Task: estimate the rev-vdW-DF2 result for Sb substituting for one Sc atom at a depth of 2.6 Å in Al/Sc-terminated Al3Sc(111) (Sb displaced from the lattice site after relaxation).
Answer: signed vertical distance of Sb above the clean slab's top atoms -1.63 Å, Sb displacement from the ideal lattice site 0.96 Å, distance between Sb and the closest Al atom 2.88 Å, AIM atomic charge q_Sb -0.98 e and largest atomic displacement in the host lattice 0.69 Å

Task: estimate the rev-vdW-DF2//r2SCAN+rVV10 result for the reaction O-H* + HfCl4 → O-HfCl3* + HCl at a full inhibitor layer of 3-hexyne (bound by hexyne + H* → C6H11*; 2.5 per nm²) on a-HfO2 slab with 6.7 surface OH per nm² (surface cell area 1.19 nm²) (remark: not checked against measurements; includes a rearrangement of the surface; one patch of a glass that a learned potential made).
Answer: TS energy relative to separated reactants -0.07 eV, energy barrier with respect to the adsorbed state 1.00 eV, increase in TS energy caused by the inhibitor, relative to the uninhibited surface, each at its best site 1.25 eV, E(adsorbed products) − E(separated reactants) -0.22 eV and reaction energy from the separated reactants to the separated products -0.10 eV